Simulation summary

β-CSi, Te_C, defect charge +2, concentration 1e20 cm⁻³, carrier-phonon scattering not included | PBEsol (partly with r²SCAN force constants) + T-matrix and Boltzmann transport (remark: the same calculation in r2SCAN missed its lab check on dopants that give free carriers; the defect's scattering is probably a little low) | mean phonon-defect scattering rate from the force-constant change alone (2 THz) 0.097 ns⁻¹ | mean phonon-defect scattering rate from the force-constant change alone (3 THz) 0.58 ns⁻¹ | mean phonon-defect scattering rate from the force-constant change alone (4 THz) 2.4 ns⁻¹ | mean phonon-defect scattering rate from the force-constant change alone (6 THz) 33 ns⁻¹ | mean phonon-defect scattering rate from the force-constant change alone (8 THz) 170 ns⁻¹ | mean phonon-defect scattering rate from the force-constant change alone (12 THz) 75 ns⁻¹